At the DFT (r2SCAN) level, an O atom (bonded to 2 In and 1 Ga; 3.24 Å from the defect) at an O vacancy (charge +2; the missing O was bonded to 2 In and 1 Ga; nearest metals In at 2.3 Å, Ga at 2.9 Å, In at 3.0 Å, Ga at 3.7 Å and Ga at 3.8 Å) in amorphous InGaZnO4 (remark: not checked against measurements; a learned potential made the glass; without the cell's charged background, about 0.2 eV higher per unit of positive charge; with the core hole its sign may differ) shows an initial-state O 1s binding energy relative to the average for oxygen in the defect-free film of -0.47 eV and an initial-state oxygen 1s core-electron binding energy minus that of the same atom without the defect of -0.17 eV. At the DFT (r2SCAN) level, an O atom (neighbours Ga at 1.96 Å (which has 5 O), Zn at 1.97 Å (4 O), Zn at 1.98 Å (5 O), Zn at 2.06 Å (4 O); 3.55 Å from the defect) at an O vacancy (charge 0; the missing O was bonded to 1 In, 1 Ga and 2 Zn; nearest metals Ga at 1.4 Å, Zn at 1.4 Å, In at 2.5 Å, Zn at 2.7 Å and Zn at 3.4 Å) in amorphous In-Ga-Zn-O (In:Ga:Zn = 1:3:2) (remark: not checked against measurements; a learned potential made the glass; with the core hole its sign may differ) shows an initial-state O 1s binding energy relative to the average for oxygen in the defect-free film of -0.37 eV and an initial-state oxygen 1s core-electron binding energy minus that of the same atom without the defect of 0.37 eV. According to DFT (r2SCAN), an O atom (bonded to 1 In, 1 Ga and 2 Zn; 3.05 Å from the defect) at interstitial H (charge -1; as H on metal; nearest metals Zn at 1.7 Å, Zn at 1.7 Å, In at 2.8 Å, Ga at 3.0 Å and Zn at 3.4 Å) in amorphous In-Ga-Zn-O (In:Ga:Zn = 1:1:4) (remark: not checked against measurements; a learned potential made the glass; usually not the lowest form at this charge; without the cell's charged background, about 0.2 eV higher per unit of positive charge; with the core hole its sign may differ) has an initial-state O 1s binding energy relative to the average for oxygen in the defect-free film of 0.42 eV and an initial-state oxygen 1s core-electron binding energy minus that of the same atom without the defect of -0.06 eV. At the DFT (r2SCAN) level, an O atom (bonded to 2 Ga and 1 Zn; 3.10 Å from the defect) at an O vacancy (charge +2; the missing O was bonded to 1 Ga and 2 Zn; nearest metals Ga at 2.3 Å, Zn at 2.9 Å, Ga at 2.9 Å, Zn at 2.9 Å and Ga at 3.3 Å) in amorphous ternary oxide containing gallium and zinc in a mole ratio of 5 to 1 (remark: not checked against measurements; a learned potential made the glass; without the cell's charged background, about 0.2 eV higher per unit of positive charge; with the core hole its sign may differ) shows an initial-state O 1s binding energy relative to the average for oxygen in the defect-free film of 0.28 eV and an initial-state oxygen 1s core-electron binding energy minus that of the same atom without the defect of 0.29 eV. At the DFT (r2SCAN) level, an O atom (bonded to 2 In and 1 Zn; 2.86 Å from the defect) at interstitial H (charge +1; as a hydroxyl; nearest metals Zn at 2.3 Å, Zn at 2.5 Å, In at 2.5 Å, In at 2.7 Å and In at 2.9 Å) in amorphous In-Ga-Zn-O (In:Ga:Zn = 5:1:6) (remark: not checked against measurements; a learned potential made the glass; without the cell's charged background, about 0.2 eV higher per unit of positive charge; with the core hole its sign may differ) shows an initial-state O 1s binding energy relative to the average for oxygen in the defect-free film of -0.29 eV and an initial-state oxygen 1s core-electron binding energy minus that of the same atom without the defect of 0.27 eV. At the DFT (r2SCAN) level, an O atom (neighbours Zn at 1.90 Å (which has 4 O), Zn at 2.04 Å (4 O), In at 2.11 Å (6 O), In at 2.21 Å (6 O)) in amorphous ternary oxide containing indium and zinc in a mole ratio of 1 to 1 (undefected host, quenched structure no. 1) (remark: not checked against measurements; a learned potential made the glass) shows an initial-state O 1s binding energy relative to the average for oxygen in the defect-free film of -0.11 eV. According to DFT (r2SCAN), an O atom (bonded to 2 Ga and 1 Zn; 3.90 Å from the defect) at an O vacancy (charge 0; the missing O was bonded to 2 Ga and 1 Zn; nearest metals Ga at 1.3 Å, Ga at 1.7 Å, Zn at 2.3 Å, Ga at 3.1 Å and Zn at 3.1 Å) in amorphous In-Ga-Zn-O (In:Ga:Zn = 1:3:6) (remark: not checked against measurements; a learned potential made the glass; with the core hole its sign may differ) has an initial-state O 1s binding energy relative to the average for oxygen in the defect-free film of 0.35 eV and an initial-state oxygen 1s core-electron binding energy minus that of the same atom without the defect of 0.02 eV. At the DFT (r2SCAN) level, an O atom (bonded to 3 Ga; 1.86 Å from the defect) at an O vacancy holding two H (charge +2; as one H on metal and a hydroxyl; the missing O was bonded to 3 Ga; nearest metals Ga at 2.0 Å, Ga at 2.2 Å, Ga at 2.6 Å, Ga at 3.2 Å and Ga at 3.4 Å) in amorphous In-Ga oxide (In:Ga = 1:5) (remark: not checked against measurements; a learned potential made the glass; without the cell's charged background, about 0.2 eV higher per unit of positive charge; with the core hole its sign may differ) shows an initial-state O 1s binding energy relative to the average for oxygen in the defect-free film of -0.05 eV and an initial-state oxygen 1s core-electron binding energy minus that of the same atom without the defect of 0.31 eV. At the DFT (r2SCAN) level, an O atom (bonded to 2 In and 1 Ga; 2.35 Å from the defect) at an O vacancy holding two H (charge +2; as one H on metal and a hydroxyl; the missing O was bonded to 1 In, 1 Ga and 2 Zn; nearest metals In at 1.8 Å, Zn at 2.0 Å, Zn at 2.2 Å, Ga at 2.4 Å and Zn at 3.6 Å) in amorphous In-Ga-Zn-O (In:Ga:Zn = 2:1:1) (remark: not checked against measurements; a learned potential made the glass; without the cell's charged background, about 0.2 eV higher per unit of positive charge; with the core hole its sign may differ) shows an initial-state O 1s binding energy relative to the average for oxygen in the defect-free film of -0.35 eV and an initial-state oxygen 1s core-electron binding energy minus that of the same atom without the defect of 0.14 eV. According to DFT (r2SCAN), an O atom (bonded to 2 In and 2 Zn; 3.10 Å from the defect) (the lower in shift of 2 such) at an O vacancy (charge 0; the missing O was bonded to 3 In and 1 Zn; nearest metals Zn at 1.6 Å, In at 2.0 Å, In at 2.2 Å, In at 2.4 Å and In at 3.6 Å) in amorphous In-Ga-Zn-O (In:Ga:Zn = 5:1:3) (remark: not checked against measurements; a learned potential made the glass; it may ionize in a larger cell; with the core hole its sign may differ) has an initial-state O 1s binding energy relative to the average for oxygen in the defect-free film of -0.15 eV and an initial-state oxygen 1s core-electron binding energy minus that of the same atom without the defect of 0.08 eV. According to DFT (r2SCAN), an O atom (bonded to 3 In and 1 Ga; 2.88 Å from the defect) at an O vacancy holding one H (charge -1; as H on metal; the missing O was bonded to 2 In and 2 Zn; nearest metals Ga at 1.6 Å, In at 1.6 Å, Zn at 2.1 Å, Ga at 3.2 Å and Zn at 3.4 Å) in amorphous In-Ga-Zn-O (In:Ga:Zn = 3:1:1) (remark: not checked against measurements; a learned potential made the glass; it may ionize in a larger cell; metals trap two of the electrons, and in HSE06 such forms are almost never as stable as charge +1; without the cell's charged background, about 0.2 eV higher per unit of positive charge; with the core hole its sign may differ) has an initial-state O 1s binding energy relative to the average for oxygen in the defect-free film of 0.07 eV and an initial-state oxygen 1s core-electron binding energy minus that of the same atom without the defect of -0.08 eV. According to DFT (r2SCAN), an O atom (bonded to 1 In, 1 Ga and 1 Zn; to 1 In, 1 Ga and 2 Zn without the defect; 3.66 Å from the defect) at interstitial H (charge -1; as a hydroxyl; nearest metals Zn at 2.3 Å, Zn at 2.4 Å, Ga at 2.7 Å, Zn at 2.7 Å and Ga at 2.7 Å) in amorphous In-Ga-Zn oxide (In:Ga:Zn = 2:2:1) (remark: not checked against measurements; a learned potential made the glass; the structure isn't a minimum in HSE06; metals trap two of the electrons, and in HSE06 such forms are almost never as stable as charge +1; without the cell's charged background, about 0.2 eV higher per unit of positive charge; with the core hole its sign may differ) has an initial-state O 1s binding energy relative to the average for oxygen in the defect-free film of -0.41 eV and an initial-state oxygen 1s core-electron binding energy minus that of the same atom without the defect of -0.49 eV. At the DFT (r2SCAN) level, an O atom (bonded to 3 Ga; 4.00 Å from the defect) at interstitial H (charge -1; as a hydroxyl; nearest metals Zn at 2.5 Å, Ga at 2.6 Å, Zn at 2.6 Å, Zn at 2.6 Å and Zn at 2.6 Å) in amorphous ternary oxide containing gallium and zinc in a mole ratio of 1 to 1 (remark: not checked against measurements; a learned potential made the glass; it may ionize in a larger cell; metals trap two of the electrons, and in HSE06 such forms are almost never as stable as charge +1; includes a lasting rearrangement of the glass; without the cell's charged background, about 0.2 eV higher per unit of positive charge; with the core hole its sign may differ) shows an initial-state O 1s binding energy relative to the average for oxygen in the defect-free film of 0.06 eV and an initial-state oxygen 1s core-electron binding energy minus that of the same atom without the defect of -0.19 eV. At the DFT (r2SCAN) level, an O atom (bonded to 2 In and 1 Ga; 3.09 Å from the defect) at an O vacancy holding one H (charge -1; as H on metal; the missing O was bonded to 2 In and 1 Ga; nearest metals In at 1.9 Å, In at 2.1 Å, Ga at 2.9 Å, In at 3.1 Å and Ga at 3.2 Å) in amorphous In-Ga-Zn oxide (In:Ga:Zn = 4:2:3) (remark: not checked against measurements; a learned potential made the glass; it may ionize in a larger cell; metals trap two of the electrons, and in HSE06 such forms are almost never as stable as charge +1; includes a lasting rearrangement of the glass; without the cell's charged background, about 0.2 eV higher per unit of positive charge; with the core hole its sign may differ) shows an initial-state O 1s binding energy relative to the average for oxygen in the defect-free film of -0.21 eV and an initial-state oxygen 1s core-electron binding energy minus that of the same atom without the defect of -0.33 eV. At the DFT (r2SCAN) level, an O atom (bonded to 2 In and 1 Ga; 3.56 Å from the defect) at an O vacancy (charge +2; the missing O was bonded to 2 In and 2 Zn; nearest metals Zn at 2.0 Å, In at 2.4 Å, In at 2.4 Å, Zn at 3.0 Å and Ga at 3.4 Å) in amorphous In-Ga-Zn-O (In:Ga:Zn = 1:1:2) (remark: not checked against measurements; a learned potential made the glass; includes a lasting rearrangement of the glass; without the cell's charged background, about 0.2 eV higher per unit of positive charge; with the core hole its sign may differ) shows an initial-state O 1s binding energy relative to the average for oxygen in the defect-free film of 0.29 eV and an initial-state oxygen 1s core-electron binding energy minus that of the same atom without the defect of 0.11 eV. According to DFT (r2SCAN), an O atom (bonded to 2 In and 2 Zn; 2.89 Å from the defect) at an O vacancy (charge 0; the missing O was bonded to 2 In and 2 Zn; nearest metals Zn at 1.6 Å, Zn at 1.8 Å, In at 1.9 Å, In at 2.8 Å and Zn at 2.9 Å) in amorphous ternary oxide containing indium and zinc in a mole ratio of 1 to 3 (remark: not checked against measurements; a learned potential made the glass; with the core hole its sign may differ) has an initial-state O 1s binding energy relative to the average for oxygen in the defect-free film of 0.01 eV and an initial-state oxygen 1s core-electron binding energy minus that of the same atom without the defect of 0.03 eV.